Crystal, Space group, Functional, Incompressibility [GPa]
Hg2Zn3Se4Te, R3m, GGA-PBEsol, 55
InLuC₃N₆, "R3c, rhombohedral", GGA-PBEsol, 80
Sc₂Sr₃O₅Se, "P4/mmm, tetragonal", GGA-PBEsol, 90
CaSiTeO₆, "P312, trigonal", GGA-PBEsol, 123
lithium scandium telluride LiScTe₂, "P3m1, trigonal", GGA-PBEsol, 34
B₁₂AsP, "R3m, rhombohedral", PET-OMAD-S (machine-learned potential), 174
MoWAu₁₀ intermetallic, "C2/m, monoclinic", MACE-MPA-0 (machine-learned potential), 149
Cd2Hg2SeS2Te, Pm, Stillinger-Weber (force field), 55
strontium gold bismuth oxide Sr₂AuBiO₆, "C2/m, monoclinic", MACE-MPA-0+D3(BJ) (machine-learned potential), 84
CaSi₃Ge, "Fmm2, orthorhombic", PET-OMat-S (machine-learned potential), 63
CdCu₂SiS₂Te₂, "C2, monoclinic", GGA-PBEsol, 69
CuGe2As3, Cc, GGA-PBEsol, 72